Calculated properties

Sr4BiBr5 (C2/m) | DFT (r2SCAN) | conduction-band effective mass 0.37 mₑ